C2N2O6S2 (C2/c), at 1.5 GPa | HSE06+D3(BJ) | calculated Eg^dir: 5.352 eV